DFT results

## cubic W (space group Im-3m), solute element Mn at the (110)-oriented free surface, unreconstructed, with the step along [1-11], on the vicinal (5 4 -1) surface with terraces 11.6 Å wide, one Mn per 8.2 Å of step, with Mn in place of a top-layer W atom at the step's foot
RPBE on rescaled PBEsol geometries results
magnetic moment of Mn: 2.2 μB

## hexagonal HfB2 (space group P6/mmm), Mn interstitial migration
DFT-r2SCAN results
magnetic moment of Mn (in the lowest state): 1.79 μB
relaxation volume (in the lowest state): 24.2 Å³
shortest Mn-B distance (in the lowest state): 1.90 Å

## hexagonal Ti3SiC2 (space group P6_3/mmc), Mn_i center
optB86b-vdW on r²SCAN geometries results
magnetic moment of Mn: 0 μB

## TiB2 (space group P6/mmm), Mn migration by the vacancy mechanism, on Ti's site, paired with a vacancy of Ti
optB86b-vdW on r²SCAN geometries results
magnetic moment of Mn (in the lowest state): 1.64 μB

## orthorhombic TiSi (space group Pnma), Mn_Si center
PBEsol on r²SCAN geometries results
magnetic moment of Mn: 0.92 μB

## Nb4N3 (space group I4/mmm), Mn migration by the vacancy mechanism, on Nb's site, paired with a vacancy of Nb
optB86b-vdW on r²SCAN geometries results
magnetic moment of Mn (at the transition state): 2.37 μB

## hexagonal Ru (space group P6_3/mmc), solute element Mn at the (0001)-oriented free surface, unreconstructed, with the A step (close-packed, with a square microfacet), on the vicinal (01-19) surface with terraces 10.5 Å wide on average, between A and B steps in turn, one Mn per 8.1 Å of step, with Mn attached to the step as an adatom
DFT-PBEsol results
magnetic moment of Mn: 3.5 μB

## cubic NbC (space group Fm-3m), Mn_Nb center
PBEsol on r²SCAN geometries results
magnetic moment of Mn: 2.37 μB

## Ti2CN (space group I41/amd), Mn on N's site, an ordered alloy
PBEsol on r²SCAN geometries results
magnetic moment of Mn: 0 μB